ordered K0.25Na0.75NbO3 (Im-3m) / AM05 (remark: doubtful: it includes the strain energy of another functional's geometry) / ΔE_mix vs. Pm-3m KNbO3 and Pm-3m NaNbO3: 0.888 meV/atom